Calculated properties

1. cubic Cd4LaY in F-43m, at the lattice parameters of Mg4LaY: DFT-LDA calculated energy gap 0.00 eV
2. tetragonal Zn2SeS in P-4m2, 2:2 superlattice: r2SCAN+D3(BJ) calculated energy gap 2.25 eV